Computed values

InSe monolayer on a polar α-In$_{2}$Se$_{3}$ monolayer, 1×1 on 1×1 cells, the polar layer strained to fit, the polar layer's dipole away from InSe, which lies on its sixfold side by r2SCAN+rVV10 (remark: not checked against measurements) -> interlayer E$_{bind}$ 15.60 meV/Å^2, vertical separation between the closest atomic planes of neighboring layers 3.070 Å, out-of-plane electrostatic potential difference Δφ, vacuum above minus below -1.280 V, areal density of electrons transferred from the polar layer to InSe -1.99 ×10¹² cm⁻²
the aqueous oxidation of the Si-H bond of Si(OH)3-H by HO2⁻, 3 further explicit waters, etchant at 1 mol/L, multistep oxidation by PBE0-D3(BJ)/SMD//B3LYP-D4 (remark: this method missed its lab check) -> Gibbs free energy barrier at 25 °C (largest rise from the reactants or any preceding minimum) 54.4 kJ mol⁻¹, decadic logarithm of the Eyring–Polanyi rate per bond in s⁻¹ at 25 °C with etchant at 1 mol dm⁻³ 3.3
Si(111) with one H bonded to every outermost Si atom, etch step (*Si)GeF3 + F(g) → *Si• + GeF4(g) (F• breaking the last Ge-Si back bond, from the Ge side), 1.15 nm² cell by HSE06-D3(BJ)//r2SCAN+rVV10 (remark: this method missed its lab check on barriers; a barrierless path may exist; a lower path may exist; its electronic state is in doubt; no saddle was found; semilocal DFT tends to lower or remove radicals' barriers) -> ΔE‡ relative to the initial state 0.12 eV, effective activation energy E$_{a}$,eff (largest uphill climb from any state to a later one, desorption included) 0.12 eV
NiSb3 [Im-3], r2SCAN structure by LAK -> ballistic conductance per unit area across the (001) plane 0.417 ×10¹⁵ S/m², ballistic conductance per unit area across the (110) plane 0.445 ×10¹⁵ S/m², ballistic conductance per unit area across the (111) plane 0.453 ×10¹⁵ S/m²
ClF$_{3}$ adsorbed on bare θ-TaN(0001), ending in Ta, coverage 1.12 per nm², reacted: split into Cl (on Ta) and 3 × F (on Ta), 3 Cl-F bonds opened by r2SCAN+rVV10 (remark: the surface is metastable, as it has a lower form) -> nonlocal vdW term of the adsorption energy -0.45 eV
CO(ads) on freestanding ML-WS$_{2}$, coverage 0.72 per nm², intact by ωB97M-V//r2SCAN+rVV10 (remark: not checked against measurements) -> ΔE$_{ads}$ (negative means binding) -0.12 eV
O3 W1 [P2$_{1}$/c], point defect S$_{\mathrm{O}}$, on the 4e site with 2 W neighbours at a mean 1.97 Å, in the growth that favours it most, with chemical potentials relative to the elements of 0 eV for S and -2.18 eV for O by r2SCAN with HSE06 band edges (remark: a lower state may be missing; not checked against measurements) -> defect formation energy ΔH$_{D}$,q (q = +5, E$_{F}$ = E$_{V}$) -8.87 eV, defect formation energy ΔH$_{D}$,q (q = +4, E$_{F}$ = E$_{V}$) -7.48 eV, defect formation energy ΔH$_{D}$,q (q = +1, E$_{F}$ = E$_{V}$) -0.50 eV, defect formation energy ΔH$_{D}$,q (q = 0, E$_{F}$ = E$_{V}$) 1.43 eV
Si-N bond-breaking step for H-rich SiN_x:H or polysilazane (cluster model SiH(NH$_{2}$)$_{2}$-NHSiH$_{3}$) reacting with HF in water, 3 further explicit waters, etchant at 1 mol/L, associative path by PBE0-D3(BJ)/SMD//B3LYP-D4 (remark: this method missed its lab check; in ωB97M-V/SMD it lies below a neighboring minimum, so is no barrier from that side) -> ΔG of TS2 vs. separated reactants (H transfer, 25 °C) -13.3 kJ mol⁻¹, Gibbs free energy change at 25 °C from the separated reactants to transition state 4 (H-transfer step) -33.0 kJ mol⁻¹
N on O's site in amorphous In-Ga-Zn oxide (In:Ga:Zn = 3:1:1), mean over sites by HISS (remark: a learned potential made the glass; not checked against measurements, and a related check on crystals missed; a single hole may be bound too weakly) -> U_eff 0.19 eV
splitting of the Ge–Ge bond of the SiGe model cluster GeH(SiH$_{3}$)$_{2}$-GeH$_{3}$ in water with HF$_{2}$⁻ as the etching species, 3 further explicit waters, etchant at 1 mol/L, direct path with no adduct by ωB97M-V/SMD//B3LYP-D4 (remark: this method missed its lab check; ωB97M-V's barriers for Ge and SiGe are far above those from measured etch rates) -> Gibbs free energy barrier at 25 °C (largest rise from the reactants or any preceding minimum) 161.5 kJ mol⁻¹, decadic logarithm of the Eyring–Polanyi rate per bond in s⁻¹ at 25 °C with etchant at 1 mol dm⁻³ -15.5, log k$_{2}$ (Eyring, per bond, k$_{2}$ in M⁻¹ s⁻¹, 25 °C, infinite dilution) -15.5
orthorhombic Cu2GeSe3 [Imm2], r2SCAN structure, axes a < c < b by LAK + Boltzmann transport with a constant mean free path (remark: not checked against measurements; its Fermi surface is small, so slight doping could change this greatly; it has a gap, or nearly one, in some functional, so may be no metal) -> three-axis-averaged transverse orbital Δρ/ρ(0) at Bℓ = 100 T nm (ℓ the mean free path) 2.5 %, three-axis-averaged transverse orbital Δρ/ρ(0) at Bℓ = 1000 T nm (ℓ the mean free path) 110 %, orbital LMR at B × MFP = 100 T nm (mean of three axes) 0.42 %, orbital LMR at B × MFP = 1000 T nm (mean of three axes) 6.8 %
*SiBr$_{2}$I → *SiBr$_{2}$ + *I on t-MoSi$_{2}$(112) (tetragonal phase, Si-terminated) by rev-vdW-DF2 (remark: the saddle is mainly another motion than the bond's breaking) -> length of the breaking Si-I bond in the transition state 2.69 Å, magnitude of the imaginary frequency at the transition state in the rigid-slab approximation 4 cm^-1, Bader charge on the adsorbate in the transition state (net) -0.38 e, ΔE$_{ZPE}$‡ for the forward reaction -0.01 eV
indium gallium oxide (amorphous, 1 In per 1 Ga), O vacancy (charge +1; the missing O was bonded to 2 In and 1 Ga; nearest metals Ga at 1.7 Å, In at 1.9 Å, In at 2.7 Å, Ga at 3.1 Å and Ga at 3.3 Å) by LAK on r2SCAN geometries (remark: not checked against measurements; a learned potential made the glass; this form is never the stable one in HSE06) -> rms EPR linewidth ΔB$_{rms}$ (whole pattern, In, Ga and H hyperfine structure) 162.4 mT, second-moment width √M$_{2}$ of the full In, Ga and H ESR hyperfine envelope omitting the nucleus with the largest share of M$_{2}$ 49.1 mT, participation ratio P of the spin distribution (~180-atom cell, whole cell = 1) 0.044
zinc blende Al0.67Sc0.33N with Be on 18.8% of the cation sites and compensating vacancies on 6.25% of the N sites, stress-free, one quasi-random Al23Sc16Be9N45 cell by r2SCAN (remark: not checked against measurements) -> cell length a 4.493 Å
the reaction AlF* + H* → Al* + HF* on Rh(211) by rev-vdW-DF2 (remark: this method puts whole depositions too far uphill) -> ΔE$_{rxn}$ (species adsorbed separately) 1.87 eV
monoclinic HfO$_{2}$, F$_{\mathrm{O}}$–F$_{\mathrm{O}}$, charge -1, spin 1/2, on the O site with 3 Hf at a mean 2.08 Å and the O site with 3 Hf at a mean 2.08 Å, about C1 symmetry, nucleus: O with 3 Hf at 2.02 to 2.09 Å, 3.64 Å from the atom with the most spin by HSE06 -> net p-electron spin within the atom's projector augmented-wave sphere 0.019 electrons